Computed values

Q: What does r²SCAN give for a Ga atom (bonded to 4 O; 2.66 Å from the defect) at interstitial H (charge -1; as a hydroxyl; nearest metals Ga at 2.4 Å, Ga at 2.5 Å, Ga at 2.7 Å, Ga at 2.7 Å and Ga at 2.8 Å) in amorphous Ga2O3 (remark: such values missed their lab check; a learned potential made the glass; metals trap two of the electrons)?
A: The quadrupole coupling C_Q of ⁷¹Ga is -14.6 MHz and the field-gradient asymmetry η is 0.71.

Q: What does ωB97M-V/SMD//B3LYP-D4 give for hydrolytic cleavage of the B–N bond of the B(NH2)2–NHB(NH2)2 cluster (BN model) in aqueous acid with H3O⁺ (3 additional explicit water molecules, 1 M etchant, associative mechanism) (remark: this method missed its lab check; in ωB97M-V/SMD it lies below a neighboring minimum, so is no barrier from that side)?
A: The Gibbs energy of the fourth transition state relative to the separated reactants (H transfer, 25 °C) is -23.0 kJ/mol and the Gibbs energy of the fifth transition state relative to the separated reactants (H transfer, 25 °C) is -25.2 kJ/mol.

Q: What does CCSD(T)//ωB97X-D3(BJ) give for the gas-phase reaction SiH2I2 + CH3CH2OH → SiHI2OCH2CH3 + H2?
A: The reaction enthalpy at 298 K is -104.6 kJ/mol.

Q: What does PBEsol ΔSCF on r²SCAN+rVV10 geometries give for a surface Ni atom (bonded to H and 9 Ni, and to S of the adsorbate; 0.1 Å above the adsorbate-free surface's top heavy atom) beside reacted EtSH (split into C2H5S (on Ni) and H (on Ni)) on clean Ni(111) surface (surface coverage 1.20 nm⁻²) (remark: its lab check passed, but had no case like this; other products may be lower; about the mean of a spin-split line)?
A: The core-level Ni 2p3/2 binding-energy shift (relative to the substrate's own line) is 0.25 eV.

Task: estimate the r²SCAN on HSE06 geometries result for Au on Si's site next to Bi on Si's site in diamond cubic Si (Fd-3m) (charge -1, spin 1/2, about C1 symmetry).
Answer: net spin on all the Au atoms 0.17 electrons, net spin on all the Bi atoms 0.01 electrons and net spin on all the Si atoms 0.82 electrons

Q: What does r²SCAN give for a Ga atom (bonded to 4 O; 3.77 Å from the defect) at an O vacancy holding one H (charge +1; as H on metal; the missing O was bonded to 2 In and 1 Ga; nearest metals Ga at 1.8 Å, In at 2.2 Å, In at 2.3 Å, In at 3.6 Å and Ga at 3.7 Å) in non-crystalline In–Ga–Zn oxide with [In]:[Ga]:[Zn] = 3:2:1 (remark: not checked against measurements; a learned potential made the glass; without the cell's charged background, about 0.2 eV higher per unit of positive charge; with the core hole its sign may differ)?
A: The initial-state Ga 1s binding-energy shift (relative to its element's mean in the defect-free film) is -0.36 eV and the initial-state Ga 1s binding-energy shift (relative to the same atom without the defect) is 0.10 eV.

Task: estimate the G0W0@ωB97X-D3(BJ)//ωB97X-D3(BJ) result for gaseous ScCl3(NMe3) (name: trichloro(trimethylamine)scandium) (remark: not checked against measurements).
Answer: binding energy of occupied level 7 (counted from the highest, with levels of like energy grouped) 14.4 eV, binding energy of occupied level 8 (counted from the highest, with levels of like energy grouped) 14.6 eV, binding energy of occupied level 9 (counted from the highest, with levels of like energy grouped) 15.5 eV, binding energy of occupied level 10 (counted from the highest, with levels of like energy grouped) 17.4 eV, binding energy of occupied level 11 (counted from the highest, with levels of like energy grouped) 17.8 eV and binding energy of occupied level 12 (counted from the highest, with levels of like energy grouped) 21.3 eV

Task: estimate the PBE0-D3(BJ)//ωB97X-D3(BJ) result for the gas-phase dissociation Sc(tBu)Cl2 → Sc(tBu)Cl + Cl (remark: not checked against measurements).
Answer: bond dissociation energy at 0 K 5.30 eV

Task: estimate the DD-r²SCAN result for scandium replacing zinc (Sc(Zn)) in sphalerite (ZnS) (M_tot = 0 μ_B at q = +1, M_tot = 1 μ_B at q = 0) (remark: such values missed their lab check).
Answer: emission width at 0 K (electron capture at charge +1) 0.25 eV and emission width at 0 K (hole capture at charge 0) 0.26 eV

Q: What does r²SCAN on HSE06 geometries give for a complex of phosphorus replacing germanium and antimony replacing silicon (P(Ge)–Sb(Si)) in zinc-blende SiGe (an ordered alloy, charge +1, spin 1/2, about C3v symmetry, nucleus: P with 3 Si at 2.29 Å and 1 Sb at 2.76 Å, part of the defect and with the most spin) (remark: the isotropic part lacks core polarization)?
A: The isotropic ³¹P hyperfine coupling a is 536 MHz and the axial ³¹P hyperfine coupling b (A∥ = a + 2b) is 79.2 MHz.

Task: estimate the harmonic transition-state theory on r²SCAN+rVV10//rev-vdW-DF2 result for the reaction MoCp2Cl2* → MoCp2Cl* + Cl* on Mo(110) precovered with 11.4 H per nm² (1.75 nm² cell) (remark: the same calculation in rev-vdW-DF2 missed its lab check on clean surfaces' barriers; an adsorbed state may be short-lived; may be too fast, as any rise to the separated fragments isn't counted).
Answer: log10 of the forward rate constant in s⁻¹ (200 °C) 13.0, log10 of the forward rate constant in s⁻¹ (300 °C) 13.1 and log10 of the forward rate constant in s⁻¹ (400 °C) 13.1

Q: What does PBEsol give for the band of the symmetric Si-C stretch of CH3 bonded to Si (mixed with the symmetric Si-O stretch of O bonded to two Si; one mode per cell) at the reacting site before the step O-SiMe3* + HfCl4 → O-HfCl3* + SiMe3Cl (earlier: SiMe3(NMe2) binds at O-H and loses NMe2 as HNMe2) on α-cristobalite SiO2(101) with 4.9 single silanols per nm² (1.6 nm² cell)?
A: The mean length of the stretching bonds is 1.864 Å.

Task: estimate the PBEsol ΔSCF on r²SCAN geometries result for an added C atom (bonded to 1 N at 1.39 Å and 4 Ti at 2.15 to 2.25 Å; in the electrode's outer plane) at C on O's site (in the electrode's outer plane) in a stack of TiN(001)/a-Ta2O5/TiN(001) MIM structure with 5.2 added oxygen atoms per nm² (remark: atoms' shifts narrowly missed their lab check; one small model of the interface; includes a wider rearrangement of the stack; atoms move off their sites; the oxide's binding energies are probably too high).
Answer: core-level C 1s binding energy (from the Fermi level, calibrated to one measured line) 283.81 eV

Q: What does r²SCAN-D4/SMD//B3LYP-D4 give for the aqueous cleavage of the Ge-Ge bond of Ge(GeH3)(OH)2-GeH3 (a cluster model of germanium) by HF2⁻ (4 further explicit waters, etchant at 1 mol/L, associative path) (remark: this method missed its lab check)?
A: The Gibbs energy of the reactant complex relative to the separated reactants (25 °C) is 9.0 kJ/mol, the Gibbs energy of the first transition state relative to the separated reactants (Ge-F forms, 25 °C) is 58.8 kJ/mol, the Gibbs energy of the first intermediate relative to the separated reactants (adduct, 25 °C) is 33.5 kJ/mol, the Gibbs energy of the second transition state relative to the separated reactants (Ge-Ge breaks and H transfer, 25 °C) is 102.6 kJ/mol, the Gibbs energy of the second intermediate relative to the separated reactants (with the bond broken and a new group on the center, 25 °C) is 98.3 kJ/mol and the Gibbs energy of the third transition state relative to the separated reactants (H transfer, 25 °C) is 100.1 kJ/mol.

Q: What does HSE06 give for a hafnium vacancy (V(Hf)) in HfZrO4 (Pc) (total spin moment of 0 μB in the -2 charge state and 1 μB in the -3 charge state, with a metastable structure in the -3 charge state) (remark: a lower electronic state was found; one charge is never the lowest (negative U); one vibration describes it poorly; from an extrapolated curve; such barriers missed their lab check, and real ones can be far lower)?
A: The classical capture barrier from the configuration-coordinate curves (electron capture at charge -2) is 0.12 eV and the Marcus capture barrier (electron capture at charge -2) is 0.00 eV.

Task: estimate the rev-vdW-DF2 result for the reaction Hf(CpH)* → Hf* + CpH* on Hf/N-terminated HfN(100) (remark: this method missed its lab check; DFT didn't follow the whole path).
Answer: activation barrier from the adsorbed reactant 2.28 eV

Q: What does r²SCAN give for Zn substituting for Al at the Σ5 (310)[001] symmetric tilt grain boundary in CsCl-type RhAl (substituting on the most open Al site, one solute atom per 0.84 nm²) (remark: not checked against measurements)?
A: The segregation energy from a substitutional site in bulk RhAl (negative if bound) is 0.10 eV.

Q: What does binary-encounter-Bethe (BEB) theory on G0W0 levels//ωB97X-D3(BJ) give for gaseous AlCl(OMe) (name: chloro(methoxo)aluminium) (remark: not checked against measurements)?
A: The total electron-impact ionization cross section at 10 eV is 0.141 Å², the total electron-impact ionization cross section at 12 eV is 0.503 Å², the total electron-impact ionization cross section at 15 eV is 1.90 Å², the total electron-impact ionization cross section at 20 eV is 4.53 Å², the total electron-impact ionization cross section at 30 eV is 8.04 Å² and the total electron-impact ionization cross section at 50 eV is 10.8 Å².

Q: What does r²SCAN give for an O atom (bonded to 3 Ga; 2.92 Å from the defect) at interstitial H (charge -1; as H on metal; nearest metals Ga at 1.5 Å, Ga at 2.7 Å, Ga at 2.9 Å, In at 3.2 Å and Ga at 3.3 Å) in amorphous In-Ga oxide (In:Ga = 1:5) (remark: such values missed their lab check; a learned potential made the glass; usually not the lowest form at this charge; includes a lasting rearrangement of the glass)?
A: The quadrupole coupling C_Q of ¹⁷O is 6.98 MHz and the field-gradient asymmetry η is 0.30.

Task: estimate the PBE0-D3(BJ) on r²SCAN+rVV10 geometries result for the reaction Nb-O + HF → Nb-F + H-O of one molecule with one Nb-O bond in a-Nb2O5 (at a typical Nb–O–Nb linkage of 136°, breaking bond 1.83 Å, target Nb bonded to 5 O, leaving O to 2 Nb) (remark: barely checked against measurements; a learned potential made the glass; other bonds change too; probably about 0.2 eV too low, to judge by coupled cluster on molecules; the search is unsure in glasses with a metal; the attacked bond doesn't fully break; a higher saddle may lie on the way).
Answer: transition-state energy (relative to the free gas and the empty glass) 0.81 eV and activation barrier (from the molecule's lowest state beside the bond) 1.25 eV

Task: estimate the RPBE on rescaled r²SCAN geometries result for a free-standing [100] nanowire (d = 0.58 nm) of PtAl2 (Fm-3m) (9 atoms per unit cell, composition Al6Pt3).
Answer: density of states at the Fermi level (broadened, with the Fermi level inside its gap) 0.0069 states/(eV atom)

Task: estimate the LAK on r²SCAN geometries result for an O atom (bonded to 2 Ga and 1 Zn at 1.83 to 1.97 Å) in amorphous In-Ga-Zn oxide (In:Ga:Zn = 1:3:2) (defect-free, quenched sample 6) (remark: such values missed their lab check; a learned potential made the glass).
Answer: quadrupole coupling C_Q of ¹⁷O 4.35 MHz

Q: What does harmonic transition-state theory on r²SCAN+rVV10//rev-vdW-DF2 give for the reaction Ti(N(CH3)2)3(Cp)* → Ti(cyclo[CCHCHCHCH])(N(CH3)2)3* + H* on Si-terminated C54-TiSi2(111) precovered with 4.4 I per nm² (simulation cell of 1.82 nm² in the surface plane) (remark: the same calculation in rev-vdW-DF2 missed its lab check on clean surfaces' barriers; the layer rearranges into a higher form than its reference, and a lower one may exist; may be too fast, as any rise to the separated fragments isn't counted)?
A: The log10 of the forward rate constant in s⁻¹ (200 °C) is -0.4, the log10 of the forward rate constant in s⁻¹ (300 °C) is 1.5, the log10 of the forward rate constant in s⁻¹ (400 °C) is 2.9 and the log10 of the reaction probability per collision from the gas (300 °C, if the layer doesn't block it) is -11.8.

Task: estimate the LAK on r²SCAN geometries result for a Ga atom (bonded to 4 O; 3.66 Å from the defect) at an O vacancy (charge 0; the missing O was bonded to 3 Ga; nearest metals Ga at 1.5 Å, Ga at 1.6 Å, Ga at 2.8 Å, Ga at 3.1 Å and Ga at 3.7 Å) in amorphous Ga-Zn oxide (Ga:Zn = 5:1) (remark: such values missed their lab check; a learned potential made the glass).
Answer: quadrupole coupling C_Q of ⁷¹Ga 15.9 MHz